At the r2SCAN+D4 level, Th2SiCl2 (P-3m1, trigonal) shows a total magnetic moment per atom of 0.0 μ_B/atom. According to r2SCAN, Mn6Rh5Ga (Cmmm) has a total magnetic moment per atom of 0.0 μ_B/atom. According to r2SCAN, RuSrF6 (P-1, triclinic) (remark: the magnetic order is undecided) has a total magnetic moment per atom of 0.0 μ_B/atom. According to r2SCAN+rVV10, BaErAl3SiO3N4 (P63mc) (remark: 4f moments left out) has a total magnetic moment per atom of 0.0 μ_B/atom. According to r2SCAN, InNi2SbO6 (R3, rhombohedral) has a total magnetic moment per atom of 0.0 μ_B/atom. At the r2SCAN level, La2Sb3O9H3 (Pnma, orthorhombic) shows a total magnetic moment per atom of 0.0 μ_B/atom. According to r2SCAN, Sc3Ba4O10 (I4/mmm, tetragonal) (remark: the magnetic order is undecided) has a total magnetic moment per atom of 0.2 μ_B/atom. At the PBEsol level, IrO3 (R-3c, rhombohedral) shows a total magnetic moment per atom of 0.0 μ_B/atom.